DFT results

HSE06 hybrid DFT gives interstitial Au in monoclinic HfO2 [P21/c] (charge 0, spin 1/2, about C1 symmetry, nucleus: O with 4 Hf at 2.13 to 2.33 Å, 2.95 Å from the atom with the most spin) (remark: this charge is never the stable one; the sign means little, as η is near 1) a quadrupole coupling eQVzz/h of ¹⁷O of 0.33 MHz and a field-gradient asymmetry η of 0.92.
r2SCAN on HSE06 geometries gives F on O's site next to Sn on Si's site in alpha-quartz SiO2 [P3221] (charge 0, spin 1/2, about C1 symmetry, nucleus: O with 1 Si at 1.59 Å and 1 Sn at 1.93 Å, 1.93 Å from the atom with the most spin) a quadrupole coupling eQVzz/h of ¹⁷O of -5.04 MHz and a net spin on the atom (in its Voronoi cell) of 0.108 electrons.
r2SCAN on HSE06 geometries gives La substituting for Al (LaAl) in alpha-aluminum(III) oxide (charge +1, spin 1/2, about C1 symmetry, nucleus: O with 4 Al at 1.84 to 1.99 Å, 2.75 Å from the atom with the most spin) a quadrupole coupling eQVzz/h of ¹⁷O of 2.08 MHz and a net spin on the atom (in its Voronoi cell) of 0.029 electrons.